When CdNa<sub>3</sub>K<sub>3</sub>Br<sub>8</sub> (#166) is calculated with r2SCAN+rVV10, the distance to the next valence band is 0.00 eV.
When ZrCs<sub>2</sub>As<sub>2</sub>O<sub>6</sub> (#164) is calculated with r2SCAN, the distance to the next valence band is 0.00 eV.